DFT results

## Cd2Zn2S3Te(11-20) slab [P3m1], film 8.1 angstroms in thickness
DFT-PBEsol results
average nearest-neighbor distance ⟨dNN⟩: 2.379 Å
separation of the film's two opposite outermost atomic planes: 7.509 Å
minimum nearest-neighbour distance: 2.241 Å

## EuAlGa3 [I4mm]
DFT-PBE results
remark: doubtful
DOS within ~0.4 eV of EF: 0.648 states/eV per atom
spin polarization near the Fermi level: 61.72 %

## WVC2 [Pmm2]
DFT (LDA) results
DOS within ~0.4 eV of EF: 0.635 states/eV per atom

## TiO2, (101)-oriented slab, thickness ≈ 10 Å, Se substituted for the outermost O
DFT-PBE results
VBM depth below vacuum: 6.34 eV

## wurtzite CdS [P63mc], Mn substituting for Cd, 12.5% Mn
DFT (LDA) results
cell spin magnetic moment: 5 μB
maximum site-projected spin moment: 4.084 μB

## L10 CoPd
SevenNet-l3i5 (machine-learned potential) results
average volume per atom: 13.5 Å3/atom

## CoNi3Si8 [Pmmm], neutral vacancy on the Si sublattice (VSi) (next to 2 Co, 2 Ni and 6 Si), supercell of 24 atoms
DFT-PBEsol results
avg. 1NN radial relaxation around the defect (+ outward, − inward): -0.009 Å
largest displacement magnitude among host-lattice atoms: 0.046 Å

## Bi3SbTe6 [Cm], sheet, 2 layers
PBEsol+D3 results
VBM depth below vacuum: 4.98 eV

## Pt4GeSi3 [Pm], As dopant on a Si site (AsSi) (site 1 of 3), doped with 16.7% arsenic
DFT-PBEsol results
DOS within ~0.4 eV of EF: 0.305 states/eV per atom

## beta-HgS(1 1 0) slab, film 12.5 angstroms in thickness
PW91 results
electron affinity: 4.91 eV

## PbCdTe2 [R-3m], (11-20) surface, 8.7 Å film
SevenNet-0 (machine-learned potential) results
surface energy γ: 0.11 J m⁻²

## Ga2Al2P3Cl3(1 0 0) slab [C2], film 20.5 angstroms in thickness
HSE06@PBE results
VBM depth below vacuum: 6.03 eV

## Bi2TeSe [P3m1], S dopant on a Te site (STe) (site 3 of 3), substitution level 1/9
PBE+D3(BJ) results
lattice parameter along the a axis: 4.301 Å
unit-cell edge length c: 22.96 Å
average distance from the dopant site to its 6 nearest neighbors: 3.068 Å
volume change per atom: -1.208 %

## MoN [P6_3/mmc], W dopant on a Mo site (WMo) (site 1 of 2), -0.8% biaxial strain in the (0001) plane, 1/16 doping
optB86b-vdW results
DOS within ~0.4 eV of EF: 0.401 states/eV per atom

## Cd2Mg5Zn3Te10 [Pm]
GLLB-SC results
hole effective mass (harmonic mean over directions): 0.404 mₑ

## AuAlS3 [Cc], (010) surface, 16.9 Å film
DFT-PBEsol results
surface energy γ: 0.31 J m⁻²